crystal & system & method & magnetic moment within the GeBr's atomic spheres (at 214.81 fs) [μB] & magnetic moment within the GeBr's atomic spheres (at 286.25 fs) [μB] \\
\hline
initially bare Ge(100), with buckled dimers (p(2×2)), then modified (added Br: 1.6 per nm²) & recoil ejection of GeBr from the surface, kick along the outward normal to the group GeBr as a whole, which has 3 Ge-Ge bonds to the surface and whose Ge lies 2.18 Å below the highest atom, 1.28 nm² cell at 0 K, one trajectory after a recoil of 6.775 eV & r2SCAN molecular dynamics & 0.26 & 0.34 \\